Simulation summary

HSE06 hybrid DFT gives bismuth on the cadmium site in cubic CdTe a shortest Bi–Te separation, defect charge +1 of 2.94 angstrom, a Bi dopant offset from the lattice site at q = +1 of 0.13 angstrom, a shortest Bi–Te separation, defect charge 0 of 2.95 angstrom and a Bi dopant offset from the lattice site at q = 0 of 1.00 angstrom.